Simulation summary

Crystal, Symmetry, System, Theory, Remark, Result
Hg₃S₈Zn₅, "Pm, monoclinic", [010] axis strained uniaxially by +3%, PET-OMAD-S (machine-learned potential), -, energy difference ΔE with respect to the unstrained lattice 3.750 meV per atom; longitudinal stress in uniaxial tension (+) or compression (−) 1.881 GPa
NiPd, P-3m1, -0.5% uniaxial strain along [11-20], CHGNet 0.3.0 (machine-learned potential), -, energy difference ΔE with respect to the unstrained lattice 0.122 meV per atom; longitudinal stress in uniaxial tension (+) or compression (−) -0.643 GPa
Zn2HfSnO6, R3, -1.2% biaxial strain in the (11-20) plane, PBEsol, -, energy difference ΔE with respect to the unstrained lattice 3.154 meV per atom; average in-plane stress (σxx + σyy)/2 (tensile > 0) -3.572 GPa
HgSeTeZn, "R3m, rhombohedral", biaxially strained by -2% in the (101̄0) plane, PBEsol, -, energy difference ΔE with respect to the unstrained lattice 5.838 meV per atom; average in-plane stress (σxx + σyy)/2 (tensile > 0) -1.646 GPa
Ba₃O₉SnTi₂, "Cmm2, orthorhombic", [010] axis strained uniaxially by +2.4%, SevenNet-l3i5 (machine-learned potential), -, energy difference ΔE with respect to the unstrained lattice 5.650 meV per atom; longitudinal stress in uniaxial tension (+) or compression (−) 5.428 GPa
HfO₈Sn₃, "C222, orthorhombic", biaxially strained by -0.75% in the (001) plane, PBEsol, -, energy difference ΔE with respect to the unstrained lattice 0.946 meV per atom; average in-plane stress (σxx + σyy)/2 (tensile > 0) -1.297 GPa
CoGa₅Tb, "P4/mmm, tetragonal", biaxially strained by +1.2% in the (100) plane, PET-OMat-S (machine-learned potential), -, energy difference ΔE with respect to the unstrained lattice 2.995 meV per atom; average in-plane stress (σxx + σyy)/2 (tensile > 0) 2.135 GPa
Pd₅PtSi₃, "Amm2, orthorhombic", [001] axis strained uniaxially by +0.75%, SevenNet-0 (machine-learned potential), -, energy difference ΔE with respect to the unstrained lattice 0.169 meV per atom; longitudinal stress in uniaxial tension (+) or compression (−) 0.497 GPa
L12 Au₃Pt, "Pm3̄m, cubic", [111] axis strained uniaxially by -1%, EAM (force field), -, energy difference ΔE with respect to the unstrained lattice 0.829 meV per atom; longitudinal stress in uniaxial tension (+) or compression (−) -1.540 GPa
InAlO3, R3m, -3% biaxial strain in the (11-20) plane, AM05, -, energy difference ΔE with respect to the unstrained lattice 18.13 meV per atom; average in-plane stress (σxx + σyy)/2 (tensile > 0) -8.543 GPa
Bi₃Sb, "Pm, monoclinic", [001] axis strained uniaxially by +0.75%, PBE+D3, -, energy difference ΔE with respect to the unstrained lattice 0.291 meV per atom; longitudinal stress in uniaxial tension (+) or compression (−) 0.385 GPa
BaCaMgO₈Si₂Sr, "P3m1, trigonal", [0001] axis strained uniaxially by +3%, PET-OMAD-S (machine-learned potential), -, energy difference ΔE with respect to the unstrained lattice 7.223 meV per atom; longitudinal stress in uniaxial tension (+) or compression (−) 5.806 GPa
MoS₄W, -, "two-dimensional crystal, in-plane uniaxial ε = +2%, ⊥ shortest lattice translation", Stillinger-Weber (force field), -, "energy difference ΔE with respect to the unstrained lattice 3.770 meV per atom; σ2D (uniaxial, tensile positive) 2.124 N/m"
BaO₆SrTi₂, "Fm3̄m, cubic", "+1.5% (001) biaxial strain, out-of-plane dimension fixed", MACE-MPA-0 (machine-learned potential), -, energy difference ΔE with respect to the unstrained lattice 6.952 meV per atom; average in-plane stress (σxx + σyy)/2 (tensile > 0) 5.611 GPa
MoO₁₂Te₃, "R3̄, rhombohedral", "+1% (0001) biaxial strain, out-of-plane dimension fixed", PET-OMat-S (machine-learned potential), -, energy difference ΔE with respect to the unstrained lattice 1.866 meV per atom; average in-plane stress (σxx + σyy)/2 (tensile > 0) 2.295 GPa
FeMnNiO₄, "Imma, orthorhombic", "under uniaxial strain of +1.6% in the [100] direction, other dimensions fixed", PBEsol, doubtful, energy difference ΔE with respect to the unstrained lattice 1.761 meV per atom
AsGa₂In₄P₅, "Pm, monoclinic", biaxially strained by -1% in the (100) plane, PET-OMAD-S (machine-learned potential), -, energy difference ΔE with respect to the unstrained lattice 1.400 meV per atom; average in-plane stress (σxx + σyy)/2 (tensile > 0) -0.934 GPa
delafossite AgLuO₂, "R3̄m, rhombohedral", [112̄0] axis strained uniaxially by +1.5%, PBEsol, -, energy difference ΔE with respect to the unstrained lattice 1.439 meV per atom; longitudinal stress in uniaxial tension (+) or compression (−) 2.183 GPa
layered hexagonal NSc, -, "under uniaxial strain of -3% in the [0001] direction, other dimensions fixed", PBEsol, -, energy difference ΔE with respect to the unstrained lattice 16.30 meV per atom; longitudinal stress in uniaxial tension (+) or compression (−) -13.74 GPa
AlGaIn₂O₆, "R3, rhombohedral", biaxially strained by -2% in the (0001) plane, PBE, -, energy difference ΔE with respect to the unstrained lattice 11.79 meV per atom; average in-plane stress (σxx + σyy)/2 (tensile > 0) -8.474 GPa
ScSi₄Sn₃, "Pm3̄m, cubic", biaxially strained by +1.5% in the (001) plane, PET-OMat-S (machine-learned potential), -, energy difference ΔE with respect to the unstrained lattice 3.541 meV per atom; average in-plane stress (σxx + σyy)/2 (tensile > 0) 1.545 GPa
SnSi3O8, C2/m, +3% shear strain between [100] and [010], MACE-MPA-0 (machine-learned potential), -, energy difference ΔE with respect to the unstrained lattice 4.499 meV per atom; shear stress σs 5.274 GPa
B2 AlRu, "Pm3̄m, cubic", "+2% (001) biaxial strain, out-of-plane dimension fixed", MACE-MPA-0 (machine-learned potential), -, energy difference ΔE with respect to the unstrained lattice 14.72 meV per atom; average in-plane stress (σxx + σyy)/2 (tensile > 0) 8.200 GPa
anatase-type O₂Zr, "I4₁/amd, tetragonal", "+3% (001) biaxial strain, out-of-plane dimension fixed", SCAN, -, energy difference ΔE with respect to the unstrained lattice 32.29 meV per atom; average in-plane stress (σxx + σyy)/2 (tensile > 0) 11.53 GPa